Simulation summary

r2SCAN meta-GGA run on Zr₅Ga₂Sb (space group I4/mcm), Sb-121 Moessbauer spectrometry finished: antimony isomer shift referenced to InSb = 2.37 mm/s, signed quadrupole coupling constant (QCC) of Sb = -1.28 mm/s, EFG V_zz (Sb) = 2.92 ×10²¹ V/m², EFG asymmetry parameter η at the Sb site = 0.00